First-principles data

- orthorhombic Sc5Pt2Au2 (No. 64), 197Au Mössbauer spectroscopy: r2SCAN quadrupole splitting (Au) -1.96 mm/s, field gradient Vzz (Au) -18.4 ×10²¹ V/m², field gradient's asymmetry (Au) 0.13
- tetragonal NaAuO (No. 139), 197Au Mössbauer spectroscopy: r2SCAN quadrupole splitting (Au) -3.90 mm/s, field gradient Vzz (Au) -36.5 ×10²¹ V/m², field gradient's asymmetry (Au) 0.18
- tetragonal Ti5Co4Au (No. 123), 197Au Mössbauer spectroscopy: r2SCAN quadrupole splitting (Au) -1.40 mm/s, field gradient Vzz (Au) -13.2 ×10²¹ V/m², field gradient's asymmetry (Au) 0.00
- monoclinic Y2Cu2Au (No. 12), 197Au Mössbauer spectroscopy: r2SCAN quadrupole splitting (Au) -2.18 mm/s, field gradient Vzz (Au) -18.3 ×10²¹ V/m², field gradient's asymmetry (Au) 0.89
- Ca2Au2In3 (C2/m), 197Au Mössbauer spectrum: r2SCAN quadrupole splitting (Au) 0.84 mm/s, field gradient Vzz (Au) 6.89 ×10²¹ V/m², field gradient's asymmetry (Au) 0.98
- Sr2Pt3AuGa4 (P-4m2), 197Au Mössbauer spectrum: r2SCAN quadrupole splitting (Au) 2.11 mm/s, field gradient Vzz (Au) 19.9 ×10²¹ V/m², field gradient's asymmetry (Au) 0.00
- monoclinic YAuTe2 (No. 8), 197Au Mössbauer spectroscopy: r2SCAN+rVV10 quadrupole splitting (Au) 3.28 mm/s, field gradient Vzz (Au) 30.8 ×10²¹ V/m², field gradient's asymmetry (Au) 0.15
- hexagonal Sc3Au2In3 (No. 189), 197Au Mössbauer spectroscopy: r2SCAN quadrupole splitting (Au) 0.78 mm/s, field gradient Vzz (Au) 7.37 ×10²¹ V/m², field gradient's asymmetry (Au) 0.00
- Rb8Au2HgO (P-1), 197Au Mössbauer spectrum: r2SCAN quadrupole splitting (Au) -1.46 mm/s, field gradient Vzz (Au) -13.6 ×10²¹ V/m², field gradient's asymmetry (Au) 0.24
- Mg3PdAu2Ga3 (P-62m), 197Au Mössbauer spectrum: r2SCAN quadrupole splitting (Au) 2.69 mm/s, field gradient Vzz (Au) 25.4 ×10²¹ V/m², field gradient's asymmetry (Au) 0.00
- BaMg2Au2Sn2 (R-3m), 197Au Mössbauer spectrum: r2SCAN quadrupole splitting (Au) 1.91 mm/s, field gradient Vzz (Au) 18.0 ×10²¹ V/m², field gradient's asymmetry (Au) 0.00
- Cr2Ni6Ir (Fmmm), 193Ir Mössbauer spectrum: r2SCAN quadrupole splitting (Ir) -1.46 mm/s, field gradient Vzz (Ir) -9.45 ×10²¹ V/m², field gradient's asymmetry (Ir) 0.00
- rhombohedral NaBa3IrO6 (No. 167), 193Ir Mössbauer spectroscopy: r2SCAN quadrupole splitting (Ir) 3.62 mm/s, field gradient Vzz (Ir) 23.4 ×10²¹ V/m², field gradient's asymmetry (Ir) 0.14
- monoclinic CrPd8Au2 (No. 12), 197Au Mössbauer spectroscopy: r2SCAN quadrupole splitting (Au) -0.11 mm/s, field gradient Vzz (Au) -1.01 ×10²¹ V/m², field gradient's asymmetry (Au) 0.59
- monoclinic K2IrTe3O12 (No. 12), 193Ir Mössbauer spectroscopy: r2SCAN quadrupole splitting (Ir) 3.82 mm/s, field gradient Vzz (Ir) 22.5 ×10²¹ V/m², field gradient's asymmetry (Ir) 0.79
- LaNb2Ir2 (I4/mmm), 193Ir Mössbauer spectrum: r2SCAN quadrupole splitting (Ir) -3.40 mm/s, field gradient Vzz (Ir) -22.1 ×10²¹ V/m², field gradient's asymmetry (Ir) 0.00
- MnPtAuZn (I-4m2), 197Au Mössbauer spectrum: r2SCAN quadrupole splitting (Au) -1.55 mm/s, field gradient Vzz (Au) -14.5 ×10²¹ V/m², field gradient's asymmetry (Au) 0.15
- tetragonal LaAu2Zn6 (No. 123), 197Au Mössbauer spectroscopy: r2SCAN quadrupole splitting (Au) -1.19 mm/s, field gradient Vzz (Au) -11.2 ×10²¹ V/m², field gradient's asymmetry (Au) 0.00
- orthorhombic ScRhIr2B2 (No. 65), 193Ir Mössbauer spectroscopy: r2SCAN quadrupole splitting (Ir) 1.47 mm/s, field gradient Vzz (Ir) 8.32 ×10²¹ V/m², field gradient's asymmetry (Ir) 0.97
- orthorhombic FeNiRhIr (No. 25), 193Ir Mössbauer spectroscopy: r2SCAN quadrupole splitting (Ir) 1.57 mm/s, field gradient Vzz (Ir) 9.95 ×10²¹ V/m², field gradient's asymmetry (Ir) 0.38
- orthorhombic Ca3IrGe3 (No. 63), 193Ir Mössbauer spectroscopy: r2SCAN quadrupole splitting (Ir) 2.95 mm/s, field gradient Vzz (Ir) 17.6 ×10²¹ V/m², field gradient's asymmetry (Ir) 0.73
- monoclinic CoAuF5 (No. 15), 197Au Mössbauer spectroscopy: r2SCAN quadrupole splitting (Au) -1.96 mm/s, field gradient Vzz (Au) -18.3 ×10²¹ V/m², field gradient's asymmetry (Au) 0.23
- trigonal CoPtIrO6 (No. 163), 193Ir Mössbauer spectroscopy: r2SCAN quadrupole splitting (Ir) 1.69 mm/s, field gradient Vzz (Ir) 10.9 ×10²¹ V/m², field gradient's asymmetry (Ir) 0.00
- tetragonal RhIr2Ga4 (No. 139), 193Ir Mössbauer spectroscopy: r2SCAN quadrupole splitting (Ir) 0.64 mm/s, field gradient Vzz (Ir) 4.17 ×10²¹ V/m², field gradient's asymmetry (Ir) 0.02
- CaIrF6·2H2O (P21/c), 193Ir Mössbauer spectrum: r2SCAN quadrupole splitting (Ir) -6.65 mm/s, field gradient Vzz (Ir) -43.1 ×10²¹ V/m², field gradient's asymmetry (Ir) 0.01
- WPd4Au (Pmmm), 197Au Mössbauer spectrum: r2SCAN quadrupole splitting (Au) 0.31 mm/s, field gradient Vzz (Au) 2.91 ×10²¹ V/m², field gradient's asymmetry (Au) 0.15
- rhombohedral ScIr3Si7 (No. 167), 193Ir Mössbauer spectroscopy: r2SCAN quadrupole splitting (Ir) -1.65 mm/s, field gradient Vzz (Ir) -10.0 ×10²¹ V/m², field gradient's asymmetry (Ir) 0.64
- orthorhombic NiAuGa (No. 63), 197Au Mössbauer spectroscopy: r2SCAN quadrupole splitting (Au) 1.51 mm/s, field gradient Vzz (Au) 14.1 ×10²¹ V/m², field gradient's asymmetry (Au) 0.23
- tetragonal NiAuZn2 (No. 139), 197Au Mössbauer spectroscopy: r2SCAN quadrupole splitting (Au) 1.19 mm/s, field gradient Vzz (Au) 11.2 ×10²¹ V/m², field gradient's asymmetry (Au) 0.00
- Ba2AuAs3 (Fmmm), 197Au Mössbauer spectrum: r2SCAN+rVV10 quadrupole splitting (Au) 3.73 mm/s, field gradient Vzz (Au) 32.0 ×10²¹ V/m², field gradient's asymmetry (Au) 0.79
- orthorhombic Ce2IrPdGe4 (No. 38), 193Ir Mössbauer spectroscopy: r2SCAN quadrupole splitting (Ir) -0.79 mm/s, field gradient Vzz (Ir) -4.82 ×10²¹ V/m², field gradient's asymmetry (Ir) 0.65
- tetragonal CaZrIr4Si4 (No. 123), 193Ir Mössbauer spectroscopy: r2SCAN quadrupole splitting (Ir) 0.37 mm/s, field gradient Vzz (Ir) 2.06 ×10²¹ V/m², field gradient's asymmetry (Ir) 1